First-principles data

* monoclinic SrSiH6 [C2/c]: r2SCAN energy cost of H2 loss 0.13 eV per molecule, first-stage gravimetric H2 release capacity 3.31 %
* Y3PdH5 [Pmmm]: r2SCAN (remark: the crystal is unstable) energy cost of H2 loss -0.87 eV per molecule
* body-centered orthorhombic BeH2: r2SCANh energy cost of H2 loss 0.29 eV per molecule, first-stage gravimetric H2 release capacity 18.28 %
* orthorhombic LiBH4: r2SCANh energy cost of H2 loss 0.65 eV per molecule, first-stage gravimetric H2 release capacity 10.03 %
* monoclinic MgBe2H6 [P21/c]: r2SCAN (remark: the crystal is unstable) energy cost of H2 loss 0.07 eV per molecule
* rhombohedral K4CaAl2H12 [R-3m]: r2SCAN (remark: the crystal is unstable) energy cost of H2 loss 0.68 eV per molecule
* tetragonal VMnH4 [P4/mmm]: r2SCAN energy cost of H2 loss 0.14 eV per molecule, first-stage gravimetric H2 release capacity 0.92 %